Simulation summary

| Formula | Symmetry | Theory | ΔH_f [eV per atom] |
|---|---|---|---|
| GaB2N3 | R32 | r²SCAN+D3(BJ) | -0.58 |